According to r2SCAN+rVV10, amorphous Si66H34 at 2.067 g/cm³ (remark: a learned potential made the glass) has a harmonic heat capacity (500 K) of 1.04 J/(g K) and a harmonic heat capacity (600 K) of 1.09 J/(g K).

At the DFT (r2SCAN) level, Co67Ti10B5P18 metallic glass (remark: a learned potential made the glass) shows a harmonic heat capacity (500 K) of 0.473 J/(g K) and a harmonic heat capacity (600 K) of 0.479 J/(g K).

According to r2SCAN+rVV10, amorphous Ge47Te27Se26 (remark: a learned potential made the glass) has a harmonic heat capacity (100 K) of 0.209 J/(g K), a harmonic heat capacity (150 K) of 0.242 J/(g K), a harmonic heat capacity (200 K) of 0.257 J/(g K), a harmonic heat capacity (250 K) of 0.265 J/(g K), a harmonic heat capacity (300 K) of 0.269 J/(g K) and a harmonic heat capacity (400 K) of 0.274 J/(g K).

At the r2SCAN+rVV10 level, a-(HfO2)0.53(MgO)0.47 (remark: a learned potential made the glass) shows a harmonic heat capacity (100 K) of 0.138 J/(g K), a harmonic heat capacity (150 K) of 0.218 J/(g K), a harmonic heat capacity (200 K) of 0.282 J/(g K), a harmonic heat capacity (250 K) of 0.329 J/(g K), a harmonic heat capacity (300 K) of 0.364 J/(g K) and a harmonic heat capacity (400 K) of 0.407 J/(g K).

At the r2SCAN+rVV10 level, a-(SnO2)0.8(ZnO)0.2 (remark: a learned potential made the glass) shows a harmonic heat capacity (100 K) of 0.164 J/(g K), a harmonic heat capacity (150 K) of 0.244 J/(g K), a harmonic heat capacity (200 K) of 0.307 J/(g K), a harmonic heat capacity (250 K) of 0.353 J/(g K), a harmonic heat capacity (300 K) of 0.388 J/(g K) and a harmonic heat capacity (400 K) of 0.432 J/(g K).

At the r2SCAN+rVV10 level, a-(SiO2)0.761(P2O5)0.087(MgO)0.152 (remark: a learned potential made the glass) shows a harmonic heat capacity (500 K) of 0.977 J/(g K) and a harmonic heat capacity (600 K) of 1.04 J/(g K).

According to r2SCAN+rVV10, amorphous Si81Y13La6 oxide (remark: a learned potential made the glass) has a harmonic heat capacity (100 K) of 0.239 J/(g K), a harmonic heat capacity (150 K) of 0.364 J/(g K), a harmonic heat capacity (200 K) of 0.466 J/(g K), a harmonic heat capacity (250 K) of 0.551 J/(g K), a harmonic heat capacity (300 K) of 0.622 J/(g K) and a harmonic heat capacity (400 K) of 0.728 J/(g K).

According to r2SCAN+rVV10, amorphous Zr81Sr19 oxide (remark: a learned potential made the glass) has a harmonic heat capacity (500 K) of 0.529 J/(g K) and a harmonic heat capacity (600 K) of 0.545 J/(g K).

At the r2SCAN+rVV10 level, a-(ZnO)0.621(In2O3)0.242(SnO2)0.137 (remark: a learned potential made the glass) shows a harmonic heat capacity (100 K) of 0.193 J/(g K), a harmonic heat capacity (150 K) of 0.275 J/(g K), a harmonic heat capacity (200 K) of 0.337 J/(g K), a harmonic heat capacity (250 K) of 0.381 J/(g K), a harmonic heat capacity (300 K) of 0.412 J/(g K) and a harmonic heat capacity (400 K) of 0.451 J/(g K).

According to DFT (r2SCAN), Fe51Co17B32 metallic glass (remark: a learned potential made the glass) has a harmonic heat capacity (500 K) of 0.548 J/(g K) and a harmonic heat capacity (600 K) of 0.560 J/(g K).

According to DFT (r2SCAN), Fe68Co9P23 metallic glass (remark: a learned potential made the glass) has a harmonic heat capacity (100 K) of 0.247 J/(g K), a harmonic heat capacity (150 K) of 0.342 J/(g K), a harmonic heat capacity (200 K) of 0.395 J/(g K), a harmonic heat capacity (250 K) of 0.426 J/(g K), a harmonic heat capacity (300 K) of 0.445 J/(g K) and a harmonic heat capacity (400 K) of 0.465 J/(g K).

According to r2SCAN+rVV10, amorphous Al50Hf29Sc21 oxide (remark: a learned potential made the glass) has a harmonic heat capacity (500 K) of 0.564 J/(g K) and a harmonic heat capacity (600 K) of 0.588 J/(g K).

At the r2SCAN+rVV10 level, a-Si30Te70 (at.%) (remark: a learned potential made the glass) shows a harmonic heat capacity (500 K) of 0.248 J/(g K) and a harmonic heat capacity (600 K) of 0.250 J/(g K).

At the DFT (r2SCAN) level, a-Zr72Ti18N10 (remark: a learned potential made the glass; some cells are partly ordered) shows a harmonic heat capacity (100 K) of 0.207 J/(g K), a harmonic heat capacity (150 K) of 0.256 J/(g K), a harmonic heat capacity (200 K) of 0.281 J/(g K), a harmonic heat capacity (250 K) of 0.295 J/(g K), a harmonic heat capacity (300 K) of 0.304 J/(g K) and a harmonic heat capacity (400 K) of 0.314 J/(g K).

At the r2SCAN+rVV10 level, a-(Y2O3)0.418(SiO2)0.582 (remark: a learned potential made the glass) shows a harmonic heat capacity (100 K) of 0.213 J/(g K), a harmonic heat capacity (150 K) of 0.323 J/(g K), a harmonic heat capacity (200 K) of 0.407 J/(g K), a harmonic heat capacity (250 K) of 0.471 J/(g K), a harmonic heat capacity (300 K) of 0.521 J/(g K) and a harmonic heat capacity (400 K) of 0.589 J/(g K).

At the r2SCAN+rVV10 level, a-Ge25Sb16Se59 (remark: a learned potential made the glass) shows a harmonic heat capacity (100 K) of 0.211 J/(g K), a harmonic heat capacity (150 K) of 0.249 J/(g K), a harmonic heat capacity (200 K) of 0.267 J/(g K), a harmonic heat capacity (250 K) of 0.277 J/(g K), a harmonic heat capacity (300 K) of 0.282 J/(g K) and a harmonic heat capacity (400 K) of 0.288 J/(g K).

According to r2SCAN+rVV10, a-La20Sc20O60 (at.%) (remark: a learned potential made the glass) has a harmonic heat capacity (100 K) of 0.191 J/(g K), a harmonic heat capacity (150 K) of 0.288 J/(g K), a harmonic heat capacity (200 K) of 0.357 J/(g K), a harmonic heat capacity (250 K) of 0.404 J/(g K), a harmonic heat capacity (300 K) of 0.437 J/(g K) and a harmonic heat capacity (400 K) of 0.475 J/(g K).

At the DFT (r2SCAN) level, Ni61Ta29Si10 metallic glass (remark: a learned potential made the glass) shows a harmonic heat capacity (500 K) of 0.266 J/(g K) and a harmonic heat capacity (600 K) of 0.268 J/(g K).

According to r2SCAN+rVV10, a-(Al2O3)0.396(SiO2)0.507(Y2O3)0.097 (remark: a learned potential made the glass) has a harmonic heat capacity (100 K) of 0.232 J/(g K), a harmonic heat capacity (150 K) of 0.377 J/(g K), a harmonic heat capacity (200 K) of 0.501 J/(g K), a harmonic heat capacity (250 K) of 0.603 J/(g K), a harmonic heat capacity (300 K) of 0.685 J/(g K) and a harmonic heat capacity (400 K) of 0.803 J/(g K).

At the r2SCAN+rVV10 level, a-(SiO2)0.515(Y2O3)0.156(ZrO2)0.287(B2O3)0.042 (remark: a learned potential made the glass) shows a harmonic heat capacity (100 K) of 0.213 J/(g K), a harmonic heat capacity (150 K) of 0.328 J/(g K), a harmonic heat capacity (200 K) of 0.419 J/(g K), a harmonic heat capacity (250 K) of 0.490 J/(g K), a harmonic heat capacity (300 K) of 0.546 J/(g K) and a harmonic heat capacity (400 K) of 0.627 J/(g K).

At the r2SCAN+rVV10 level, amorphous Si66La34 oxynitride with 15% N (remark: a learned potential made the glass) shows a harmonic heat capacity (100 K) of 0.197 J/(g K), a harmonic heat capacity (150 K) of 0.292 J/(g K), a harmonic heat capacity (200 K) of 0.368 J/(g K), a harmonic heat capacity (250 K) of 0.430 J/(g K), a harmonic heat capacity (300 K) of 0.481 J/(g K) and a harmonic heat capacity (400 K) of 0.555 J/(g K).

According to r2SCAN+rVV10, a-Ge26Te24Se50 (remark: a learned potential made the glass) has a harmonic heat capacity (500 K) of 0.275 J/(g K) and a harmonic heat capacity (600 K) of 0.277 J/(g K).

At the DFT (r2SCAN) level, Zr40Cu35Al15Ni10 metallic glass (remark: a learned potential made the glass) shows a harmonic heat capacity (500 K) of 0.355 J/(g K) and a harmonic heat capacity (600 K) of 0.358 J/(g K).

At the r2SCAN+rVV10 level, a-(Al2O3)0.379(HfO2)0.621 (remark: a learned potential made the glass) shows a harmonic heat capacity (500 K) of 0.477 J/(g K) and a harmonic heat capacity (600 K) of 0.498 J/(g K).

At the r2SCAN+rVV10 level, a-B60H34Si6 (density 1.976 g/cm³) (remark: a learned potential made the glass) shows a harmonic heat capacity (500 K) of 1.86 J/(g K) and a harmonic heat capacity (600 K) of 2.06 J/(g K).

At the r2SCAN+rVV10 level, a-Ge24Si10Te25Se41 (remark: a learned potential made the glass) shows a harmonic heat capacity (100 K) of 0.201 J/(g K), a harmonic heat capacity (150 K) of 0.238 J/(g K), a harmonic heat capacity (200 K) of 0.258 J/(g K), a harmonic heat capacity (250 K) of 0.269 J/(g K), a harmonic heat capacity (300 K) of 0.276 J/(g K) and a harmonic heat capacity (400 K) of 0.284 J/(g K).

At the r2SCAN+rVV10 level, amorphous Sb32Te55Se13 (remark: a learned potential made the glass) shows a harmonic heat capacity (500 K) of 0.207 J/(g K) and a harmonic heat capacity (600 K) of 0.208 J/(g K).

At the r2SCAN+rVV10 level, a-Si0.59B0.41O0.684N0.741 (remark: a learned potential made the glass; the cells have voids) shows a harmonic heat capacity (100 K) of 0.219 J/(g K), a harmonic heat capacity (150 K) of 0.376 J/(g K), a harmonic heat capacity (200 K) of 0.519 J/(g K), a harmonic heat capacity (250 K) of 0.647 J/(g K), a harmonic heat capacity (300 K) of 0.757 J/(g K) and a harmonic heat capacity (400 K) of 0.932 J/(g K).

At the r2SCAN+rVV10 level, a-Si62N38 (at.%, density 2.821 g/cm³) (remark: a learned potential made the glass) shows a harmonic heat capacity (100 K) of 0.207 J/(g K), a harmonic heat capacity (150 K) of 0.366 J/(g K), a harmonic heat capacity (200 K) of 0.503 J/(g K), a harmonic heat capacity (250 K) of 0.615 J/(g K), a harmonic heat capacity (300 K) of 0.704 J/(g K) and a harmonic heat capacity (400 K) of 0.828 J/(g K).

At the r2SCAN+rVV10 level, a-(SnO2)0.7(SiO2)0.16(ZnO)0.14 (remark: a learned potential made the glass) shows a harmonic heat capacity (100 K) of 0.171 J/(g K), a harmonic heat capacity (150 K) of 0.255 J/(g K), a harmonic heat capacity (200 K) of 0.321 J/(g K), a harmonic heat capacity (250 K) of 0.373 J/(g K), a harmonic heat capacity (300 K) of 0.411 J/(g K) and a harmonic heat capacity (400 K) of 0.463 J/(g K).

According to r2SCAN+rVV10, a-Zr0.67Lu0.33O0.734N0.734 (remark: a learned potential made the glass) has a harmonic heat capacity (100 K) of 0.144 J/(g K), a harmonic heat capacity (150 K) of 0.215 J/(g K), a harmonic heat capacity (200 K) of 0.269 J/(g K), a harmonic heat capacity (250 K) of 0.309 J/(g K), a harmonic heat capacity (300 K) of 0.338 J/(g K) and a harmonic heat capacity (400 K) of 0.374 J/(g K).

According to r2SCAN+rVV10, amorphous Nb11Te89 oxide (remark: a learned potential made the glass) has a harmonic heat capacity (100 K) of 0.186 J/(g K), a harmonic heat capacity (150 K) of 0.258 J/(g K), a harmonic heat capacity (200 K) of 0.312 J/(g K), a harmonic heat capacity (250 K) of 0.351 J/(g K), a harmonic heat capacity (300 K) of 0.380 J/(g K) and a harmonic heat capacity (400 K) of 0.417 J/(g K).